Computed values

Formula  Symmetry  Case  Method  Remark  Result
manganese disulfide  Pnma  -  PET-OMat-S (machine-learned potential)  doubtful: it relaxed to a cell whose proportions differ from the given one's by over 8%  shear modulus (Hill average) 33.20 GPa; Young's modulus (Hill average) 82.05 GPa
CuMgSrSb2  P3m1  -  LAK  -  density of states within about 0.2 eV of the Fermi level 0.447 states/eV per atom
VCo2Ge  Fm-3m  at 8 GPa  PBEsol  -  net moment 0.65 μB per atom
MoTi  Pm-3m  -  r2SCAN  -  volume 15.7 Å³ per atom